rev-vdW-DF2 gives the band of the symmetric C-H stretch of CH2 bonded to C and Ru (2 modes per cell) at the reacting site after the step O-H* + Ru(EtCp)(dmpd) → O-Ru(dmpd)* + EtCpH (dmpd = 2,4-dimethylpentadienyl) on α-cristobalite SiO2(101) with 4.9 single silanols per nm² (1.6 nm² cell) (remark: the product may have lower forms) a d_avg of the bonds involved in the stretching mode of 1.098 Å.